Computed values

Si dangling bond (backed by three Si) with added NH2 near the interface of nitrided SiO2 on Si(001), at a depth of 1.4 Å in the Si from interface 1
functional: HSE06
remark: one site in one model; its depth differs with its charge
total spin magnetic moment (q = 0): 0.00 μB